DFT results

| formula | space group | system | functional | energy relative to the unstrained cell [meV/atom] | mean in-plane stress, positive in tension [GPa] |
|---|---|---|---|---|---|
| PtPdNi2Si4 | Pm | +2% biaxial strain in the (001) plane | MACE-MPA-0 (machine-learned potential) | 7.035 | 3.983 |